First-principles data

Calculations on grain boundary diffusion of Ru along the Σ5 (310)[001] symmetric tilt grain boundary in fcc Ir with RPBE (remark: the same calculation in r2SCAN missed its lab check) yield a barrier to ruthenium migration by an interstitial or interstitialcy mechanism along [001] of 0.67 eV and a barrier to ruthenium migration by an interstitial or interstitialcy mechanism along [1-30] of 0.63 eV.